TiSiC₂ [P4̄m2], uniaxial strain ∥ [001]: -1%
functional: MACE-MPA-0 (machine-learned potential)
average volume per atom: 11.8 Å^3/atom

Mg₄Cu₃AgAl₄ [P2/m]
functional: r2SCAN+rVV10
average volume per atom: 16.1 Å^3/atom

ordered GaAs₀.₈Sb₀.₂ [I4̄m2]
functional: PBEsol
average volume per atom: 23.8 Å^3/atom

VAl₂W₃ [P4/mmm]
functional: vdW-DF3-opt2
average volume per atom: 15.0 Å^3/atom